Calculated properties

With ωB97M-V//r2SCAN+rVV10, we obtain for the reaction O-[C3H9Si]* + Ni(dmap)2 → O-Ni(dmap)* + [C3H9Si]dmap (Ni(dmap)2 = bis(1-dimethylamino-2-propoxo)nickel) at a full inhibitor layer of (dimethylamino)trimethylsilane (bound by SiMe3(NMe2) + H* → SiC3H9* + C2H7N; 2.8 per nm²), less one molecule per cell, on amorphous SiO₂ film surface with an areal OH density of 4.1/nm² (slab cell with a surface area of 1.45 nm²) (remark: not checked against measurements; its electronic state is in doubt; one patch of a glass that a learned potential made; the slab has a lower form) a reaction energy (from the separated reactants to the adsorbed products) of 0.87 eV.

Calculations on the reaction Mo(MeCp)(CO)2(NO) → O* + C8H7MoNO2* (Mo(MeCp)(CO)2(NO) = dicarbonyl(methylcyclopentadienyl)(nitrosyl)molybdenum) at a full inhibitor layer of aniline (bound by aniline → C6H6N* + ½ H2; 2.6 per nm²) on bare Mo(110) (1.54 nm² cell) with optB88-vdW//r2SCAN+rVV10 (remark: not checked against measurements; a spectator ligand has slipped on or left its metal; other bonds change too; the inhibitors move aside, over an unknown barrier) yield a reaction energy (from the separated reactants to the adsorbed products) of -1.43 eV.